DFT results

| Compound | Space group | Theory | Largest atomic spin magnetic moment [Bohr magnetons] |
|---|---|---|---|
| NiAs-type MnSe | P63/mmc | GGA-PBEsol | 3.917 |